Cr$_3$TeI$_7$ (space group P3m1) by r2SCAN+U+rVV10 → hole mass (in the ab plane) 2.2 m_e, hole mass (along c) 0.64 m_e
lithium niobium oxide (LiNb$_7$O$_{12}$) (space group P2$_1$/c) by r2SCAN → field gradient Vzz (Li) 0.22 ×10²¹ V/m², field gradient's asymmetry (Li) 0.13, quadrupole coupling size (Li) 0.215 MHz, highest NQR line (Li) 0.108 MHz
indium tungsten oxide (In$_2$WO$_6$) (space group P2$_1$2$_1$2$_1$) by r2SCAN → nearest neighbours (W–O) 1.88 Å, nearest neighbours (In–O) 2.08 Å
PmTl$_2$P$_2$S$_7$ (space group C2/m) by HSE06 (remark: 4f levels left out) → calculated band gap 3.0 eV
calcium ruthenium tin nitride (Ca$_2$RuSnN) (space group P4/mmm) by r2SCAN → bulk modulus 77 GPa
CsEu(SO4)2 (space group P-3) by r2SCAN → energy of formation -2.1 eV/atom
magnesium tin sulfide (Mg$_4$SnS$_6$) (space group Cc) by r2SCAN → distance to the next valence band 0.06 eV
intermetallic Hf$_2$V$_3$Ru (space group R$\bar{3}$m) by r2SCAN → volume 16 Å³/atom